DFT results

GGA-PBEsol predicts that ZnHg2STe2 (1 0 0) (space group I-4m2) (10.9 Å film) has a surface energy of 0.23 J/m².
PET-OMAD-S (machine-learned potential) gives InSbSe2 (11-20) (space group R-3m) (18.7 Å film) a surface energy of 0.37 J/m².